Simulation summary

formula & symmetry & method & computed min. direct gap [eV] \\
\hline
TiBO$_3$ & C2/c & HSE06 hybrid DFT & 2.71 \\